Q: What does r²SCAN give for near-interface N_O in an a-Al<sub>2</sub>O<sub>3</sub>/a-InGa<sub>3</sub>Zn<sub>2</sub>O<sub>8</sub> stack (2.5 Å from interface 1 on the amorphous InGa<sub>3</sub>Zn<sub>2</sub>O<sub>8</sub> side) (remark: one site in one model; a metastable level in HSE06; the glass itself may hold the carrier; includes a wider rearrangement of the stack; the same calculation in HSE06 missed its lab check)?
A: The transition level above valence band of amorphous InGa3Zn2O8 (+1/0) is 0.89 eV.